DFT results

| Crystal | Space group | Case | Theory | Result |
|---|---|---|---|---|
| Fe4GeSi3 | R3 | +2% biaxial strain in the (0001) plane | MACE-MPA-0 (machine-learned potential) | ΔE vs. the undeformed cell 9.917 meV per atom; mean biaxial stress (tension positive) 6.729 GPa |
| rhombohedral BiFeO3 | R3c | +0.75% biaxial strain in the (0001) plane | PBEsol | relative change in the (0001) interplanar spacing -0.635 % |